Calculated properties

rock-salt NbC (space group Fm-3m)
functional: DFT (r2SCAN)
bulk modulus B$_{0}$: 313 GPa
lab value: bulk modulus = 307 GPa (initial value from lattice parameter compression, shock-based marker pressure scale, high-pressure X-ray diffraction)

TiNb7 (space group I4/mmm)
functional: DFT (r2SCAN)
bulk modulus B$_{0}$: 165 GPa

GeNb$_{2}$O$_{6}$ (space group R3m)
functional: DFT (r2SCAN)
bulk modulus B$_{0}$: 64 GPa

BaPtIrO$_{6}$ (space group P312)
functional: DFT (r2SCAN)
bulk modulus B$_{0}$: 100 GPa

CuSeO3 (space group P21/m)
functional: r²SCAN+rVV10
bulk modulus B$_{0}$: 28 GPa

Ta4Nb4Mo3 (space group C2/m)
functional: DFT (r2SCAN)
bulk modulus B$_{0}$: 207 GPa

RbH$_{2}$PO$_{4}$·H$_{2}$O (space group P2$_{1}$/c)
functional: DFT (r2SCAN)
bulk modulus B$_{0}$: 21 GPa

Ca$_{4}$S$_{3}$ (space group R$\bar{3}$m)
functional: r²SCAN+rVV10
bulk modulus B$_{0}$: 48 GPa

MAX-phase Mn$_{2}$GaC
functional: DFT (r2SCAN)
bulk modulus B$_{0}$: 165 GPa

C$_{4}$H$_{7}$LiO$_{2}$ (space group P2$_{1}$/c)
functional: r²SCAN+rVV10
bulk modulus B$_{0}$: 14 GPa

TaPd$_{9}$Al$_{2}$ (space group P4/mmm)
functional: DFT (r2SCAN)
bulk modulus B$_{0}$: 192 GPa

C2H6BaN4O5 (space group P21/c)
functional: r²SCAN+rVV10
bulk modulus B$_{0}$: 33 GPa